DFT results

beta-SiC, Ag replacing C, charge +3, defect conc. 1E20 cm-3, w/o free-carrier scattering | PBEsol (partly with r2SCAN force constants) + T-matrix and Boltzmann transport (remark: the same calculation in r2SCAN missed its lab check on dopants that give free carriers; the defect's scattering is probably a little low; from a small supercell, whose images affect the defect strongly) | lattice thermal conductivity at 300 K (with only the defect's force-constant change) 225 W/(m K)